Calculated properties

[r²SCAN] O5Sc2Si [P21/c]: shear modulus of elasticity = 71 GPa, Young's modulus = 179 GPa